Simulation summary

According to r²SCAN+rVV10, cubic Ac1 Cl1 S1 in No. 216 has a net moment of 0.0 μB per atom.

At the r2SCAN meta-GGA level, trigonal As6 Ga1 Si18 in No. 162 shows a net moment of 0.0 μB per atom.

According to r²SCAN+rVV10, Sc2Te3 in R-3 has a net moment of 0.0 μB per atom.

At the r²SCAN+rVV10 level, hexagonal rubidium potassium selenide (RbKSe₂) in No. 189 shows a net moment of 0.0 μB per atom.

According to r2SCAN meta-GGA, cubic nickel gallium nitride (Ni₃GaN) in No. 221 has a net moment of 0.0 μB per atom.

According to r²SCAN+rVV10, cubic cesium silver scandium chloride (Cs₂AgScCl₆) in No. 225 has a net moment of 0.0 μB per atom.

According to r2SCAN meta-GGA, orthorhombic C1 Hf1 O32 Sc7 V7 in No. 42 has a net moment of 0.0 μB per atom.

According to HSE06 hybrid DFT, triclinic Ca3 Ge7 O27 Si5 in No. 1 has a net moment of 0.0 μB per atom.

At the r2SCAN meta-GGA level, HfGe in P21/m shows a net moment of 0.0 μB per atom.

At the r²SCAN+rVV10 level, GeTa2O6 in Cc shows a net moment of 0.0 μB per atom.

According to r2SCAN meta-GGA, Hf4NbC4N in I4/m has a net moment of 0.0 μB per atom.

According to r2SCAN meta-GGA, monoclinic titanium carbide (Ti₆C₅) in No. 12 has a net moment of 0.0 μB per atom.

According to r2SCAN meta-GGA, AlB2-type GdB₂ has a net moment of 2.5 μB per atom.

At the r2SCAN meta-GGA level, tetragonal ruthenium aluminum silicide (Ru₂AlSi₂) in No. 123 shows a net moment of 0.0 μB per atom.

According to r2SCAN meta-GGA, Ni2Cu5Sn4Ge2Sb2 in P-3m1 has a net moment of 0.0 μB per atom.

According to r²SCAN+rVV10, monoclinic H4 O4 Si3 in No. 4 has a net moment of 0.0 μB per atom.